Computed values

crystal  system  functional  remark  Cl vib. freq. (lowest of 3, fixed host) [cm-1]  ν2 of Cl (fixed host, ν1 ≤ ν2 ≤ ν3) [cm-1]  ω_max of the three Cl vibrational modes in the frozen-host approximation [cm-1]
an extra Cl atom in amorphous Ru70Ta30  in one cell, at the most stable site, with nearby atoms Ru 2.32, Ru 2.35, Ru 2.46, Ta 2.50, Ta 2.59, Ta 2.62 Å away  r2SCAN  a learned potential made the glass  208  280  307
one chlorine atom introduced into the amorphous Al60Ti40 structure  in one cell, at the most stable site, with nearby atoms Ti 2.31, Ti 2.36, Ti 2.40, Ti 2.43, Al 2.57 Å away  r2SCAN  a most stable site has a host atom moved to another place, and a lower one may have been missed; a learned potential made the glass  225  237  366